formula; theory; remark; potential energy at the permeation saddle point relative to infinite gas–sheet separation [eV]; E_a for membrane permeation (from the physisorbed state) [eV]
one HCl molecule on free-standing monolayer h-BN with a six-atom hole (one ring) whose 6 rim atoms each carry one H; HSE06-D3(BJ) on r2SCAN+rVV10 geometries; "r2SCAN+rVV10 missed its lab check on the few such cases measured; partly strain, at r2SCAN+rVV10's lattice constant"; 1.92; 2.14
one CH4 molecule on free-standing graphene with a ten-atom hole (two fused rings) whose 8 rim atoms each carry one H; RPBE-D3(0) on r2SCAN+rVV10 geometries; "r2SCAN+rVV10 missed its lab check on the few such cases measured; partly strain, at r2SCAN+rVV10's lattice constant"; 0.090; 0.27